Computed values

We ran revTPSS on CsCl-type InRh and found that its E$_{f}$ is -0.47 eV/atom. When tetragonal CaMgTi$_{2}$O$_{6}$ (I$\bar{4}$2m) is calculated with MACE-MPA-0 (machine-learned potential), the E$_{f}$ is -3.07 eV/atom. When trigonal Hf$_{3}$W$_{3}$Al$_{2}$C$_{4}$ (P3m1) is calculated with GGA-PBE (remark: doubtful: it includes the strain energy of another functional's geometry), the E$_{f}$ is -0.35 eV/atom. When rhombohedral ZrMoN$_{2}$ (R$\bar{3}$m) is calculated with optB88-vdW (remark: doubtful: it includes the strain energy of another functional's geometry), the E$_{f}$ is -1.34 eV/atom. When AlNbCo6 (P4/mmm) is calculated with r²SCAN (remark: doubtful: it includes the strain energy of another functional's geometry), the E$_{f}$ is -0.06 eV/atom. When orthorhombic ordered Nb$_{0.5}$Ta$_{0.5}$Si$_{2}$ (F222) is calculated with PET-OMAD-S (machine-learned potential), the E$_{f}$ is -0.62 eV/atom. We ran rev-vdW-DF2 on tetragonal PbO (lead(II) oxide) (P4/nmm) and found that its E$_{f}$ is -1.22 eV/atom. In experiments on it, the formation enthalpy is -52.4 kcal/mol (red, 298 K). When trigonal MgSnAs$_{2}$ (P3m1) is calculated with PBE+D3 (remark: doubtful: it includes the strain energy of another functional's geometry), the E$_{f}$ is -0.29 eV/atom. We ran r²SCAN on cubic CaIn$_{2}$ (Fd$\bar{3}$m) and found that its E$_{f}$ is -0.47 eV/atom. We ran GGA-PBEsol on tetragonal Mg$_{2}$GaVP$_{4}$ (I$\bar{4}$) and found that its E$_{f}$ is -0.28 eV/atom. We ran AM05 on hexagonal TiOsP (P$\bar{6}$2m) (remark: doubtful: it includes the strain energy of another functional's geometry) and found that its E$_{f}$ is -0.92 eV/atom. When orthorhombic GaAlTe$_{3}$ (Imma) is calculated with GGA-PBEsol, the E$_{f}$ is -0.15 eV/atom. When CoRu (Pm-3m) is calculated with GGA-PBE, the E$_{f}$ is 0.34 eV/atom. When orthorhombic ordered Ca$_{0.5}$Sr$_{0.5}$ZrO$_{3}$ (Cmmm) is calculated with r²SCAN, the E$_{f}$ is -3.59 eV/atom. When trigonal TaPt$_{2}$S$_{4}$Se$_{2}$ (P$\bar{3}$m1) is calculated with PBE+D3(BJ), the E$_{f}$ is -0.61 eV/atom. We ran r2SCAN+rVV10 on monoclinic Nb$_{2}$TiVO$_{8}$ (C2/m) (remark: doubtful: it includes the strain energy of another functional's geometry) and found that its E$_{f}$ is -3.03 eV/atom.